Calculated properties

* TiRuIr6 intermetallic [P4/mmm]: DFT (r2SCAN) density of electronic states g(E) within roughly 0.2 eV on either side of the Fermi level 0.788 states/eV per atom
* Mg6PtGa2 intermetallic [P-62m]: TPSS density of electronic states g(E) within roughly 0.2 eV on either side of the Fermi level 0.333 states/eV per atom
* YZrZn6 [P-6m2]: r2SCAN+D3(BJ)-ATM density of electronic states g(E) within roughly 0.2 eV on either side of the Fermi level 0.411 states/eV per atom
* AgGeSeS2 [C2/m], (001) plane strained biaxially by -1.5%: rVV10 density of electronic states g(E) within roughly 0.2 eV on either side of the Fermi level 0.563 states/eV per atom, strain energy Es 1.673 meV/atom, mean in-plane normal stress in the tension-positive convention -0.736 GPa
* ordered Sn0.25Si0.25Ge0.5 [Fmm2]: WC density of electronic states g(E) within roughly 0.2 eV on either side of the Fermi level 0.047 states/eV per atom
* TiNb3 [Fm-3m], on the lattice of TiW3: r2SCAN-L density of electronic states g(E) within roughly 0.2 eV on either side of the Fermi level 1.675 states/eV per atom, mean Fermi speed 4.317 10⁵ m/s
* Y2PdRh intermetallic [P4/mmm]: hybrid DFT (HSE06) density of electronic states g(E) within roughly 0.2 eV on either side of the Fermi level 0.502 states/eV per atom, mean Fermi speed 6.302 10⁵ m/s
* Au2AgAl [P4/mmm]: HISS density of electronic states g(E) within roughly 0.2 eV on either side of the Fermi level 0.217 states/eV per atom
* Co2MnIn intermetallic [Fm-3m]: r2SCAN+rVV10 density of electronic states g(E) within roughly 0.2 eV on either side of the Fermi level 0.997 states/eV per atom, mean Fermi speed 2.933 10⁵ m/s, electron spin polarization in an energy window around EF -56.18 %, maximum atom-resolved spin moment 3.448 μ_B
* calcium rhodium phosphide (CaRh4P3) [P4/mmm]: SOGGA density of electronic states g(E) within roughly 0.2 eV on either side of the Fermi level 0.337 states/eV per atom
* SrAuSn intermetallic [P63/mmc], at the lattice parameters of BaAuSn: DFT (PBEsol) density of electronic states g(E) within roughly 0.2 eV on either side of the Fermi level 0.834 states/eV per atom, intraband plasma frequency ωp (isotropic average) 4.391 eV, Drude ħω_p (ab-plane component) 5.139 eV, bare c-axis plasma frequency ωp,c 2.241 eV, directionally averaged resistivity–mean free path product 14.45 10⁻¹⁶ Ω m², in-plane ρ0 × λ (⊥ c) 11.72 10⁻¹⁶ Ω m²
* vanadium tungsten carbide (V2W3C5) [Amm2]: r2SCAN+D3(BJ) density of electronic states g(E) within roughly 0.2 eV on either side of the Fermi level 0.584 states/eV per atom
* NiAuPb2 intermetallic [P-3m1], (10-10) plane strained biaxially by -1.2%: hybrid DFT (HSE06) density of electronic states g(E) within roughly 0.2 eV on either side of the Fermi level 0.440 states/eV per atom, mean Fermi speed 8.963 10⁵ m/s, strain energy Es 0.647 meV/atom, mean in-plane normal stress in the tension-positive convention -0.686 GPa
* Ti2Rh [I4/mmm], -1.2% biaxial strain in the (001) plane: SG4 (remark: doubtful: the average over energy may be far from the value at the Fermi level itself, and can even change the other way) density of electronic states g(E) within roughly 0.2 eV on either side of the Fermi level 0.446 states/eV per atom
* HfTaCoNi intermetallic [Amm2]: DFT (r2SCAN) density of electronic states g(E) within roughly 0.2 eV on either side of the Fermi level 0.431 states/eV per atom, mean Fermi speed 3.513 10⁵ m/s
* mercury telluride (HgTe) [P63/mmc]: DFT (PBEsol) density of electronic states g(E) within roughly 0.2 eV on either side of the Fermi level 0.425 states/eV per atom, mean Fermi speed 7.066 10⁵ m/s
* Mn2FeAl intermetallic [P4/mmm]: WC density of electronic states g(E) within roughly 0.2 eV on either side of the Fermi level 0.768 states/eV per atom, mean Fermi speed 2.555 10⁵ m/s, electron spin polarization in an energy window around EF 3.76 %, maximum atom-resolved spin moment 1.828 μ_B
* Cu3Sn4 intermetallic [C2/m], +3.38% [100]/[010] shear strain: HSE12 density of electronic states g(E) within roughly 0.2 eV on either side of the Fermi level 0.296 states/eV per atom, strain energy Es 1.966 meV/atom, shear stress τ 0.967 GPa
* Nb4B2SnTe [P-6m2], -1.2% strain applied along the [11-20] axis: DFT (r2SCAN) density of electronic states g(E) within roughly 0.2 eV on either side of the Fermi level 0.389 states/eV per atom, strain energy Es 1.385 meV/atom, applied uniaxial stress (σ > 0 for tension) -2.346 GPa
* strontium copper oxide (Sr2CuO3) [Immm], (010) plane strained biaxially by -2%: r2SCAN+D4 density of electronic states g(E) within roughly 0.2 eV on either side of the Fermi level 0.110 states/eV per atom
* YScInGa intermetallic [F-43m]: SOGGA density of electronic states g(E) within roughly 0.2 eV on either side of the Fermi level 0.509 states/eV per atom, mean Fermi speed 3.802 10⁵ m/s
* Ti2Ta2CN [Imm2]: DFT (r2SCAN) density of electronic states g(E) within roughly 0.2 eV on either side of the Fermi level 0.461 states/eV per atom, intraband plasma frequency ωp (isotropic average) 3.220 eV, directionally averaged resistivity–mean free path product 17.69 10⁻¹⁶ Ω m²
* TiNiGa intermetallic [I4mm]: DFT (r2SCAN) density of electronic states g(E) within roughly 0.2 eV on either side of the Fermi level 0.862 states/eV per atom, mean Fermi speed 2.773 10⁵ m/s, intraband plasma frequency ωp (isotropic average) 3.920 eV, Drude ħω_p (ab-plane component) 3.566 eV, bare c-axis plasma frequency ωp,c 4.547 eV, directionally averaged resistivity–mean free path product 11.86 10⁻¹⁶ Ω m²
* Sr2ZnAl6 intermetallic [C2/m]: hybrid DFT (HSE06) density of electronic states g(E) within roughly 0.2 eV on either side of the Fermi level 0.300 states/eV per atom
* Ti3Ga5 intermetallic [Pmmm]: TM density of electronic states g(E) within roughly 0.2 eV on either side of the Fermi level 0.502 states/eV per atom
* TiGa intermetallic [P4/mmm]: DFT (PBEsol) (remark: doubtful) density of electronic states g(E) within roughly 0.2 eV on either side of the Fermi level 0.834 states/eV per atom
* NbO [Pm-3m], +3% biaxial strain in the (110) plane, other dimensions held: DFT (PBEsol) density of electronic states g(E) within roughly 0.2 eV on either side of the Fermi level 0.413 states/eV per atom, strain energy Es 39.26 meV/atom, mean in-plane normal stress in the tension-positive convention 15.99 GPa
* AgSeF6 [Fm-3m], on the lattice of AgTeF6: DFT (r2SCAN) density of electronic states g(E) within roughly 0.2 eV on either side of the Fermi level 0.215 states/eV per atom
* Zr6Si2Al [P-62m], on the lattice of Zr6Ga2Al: DFT (r2SCAN) density of electronic states g(E) within roughly 0.2 eV on either side of the Fermi level 0.951 states/eV per atom
* ordered Ti0.5Hf0.5C [R-3m], at the lattice parameters of TiVC2: WC density of electronic states g(E) within roughly 0.2 eV on either side of the Fermi level 0.135 states/eV per atom
* Cr2Co intermetallic [Fd-3m], (111) plane strained biaxially by -1.5%: r2SCAN+rVV10 (remark: doubtful: the average over energy may be far from the value at the Fermi level itself, and can even change the other way) density of electronic states g(E) within roughly 0.2 eV on either side of the Fermi level 0.906 states/eV per atom
* MgTi3N [Pm-3m]: PBEsol+SOC density of electronic states g(E) within roughly 0.2 eV on either side of the Fermi level 0.626 states/eV per atom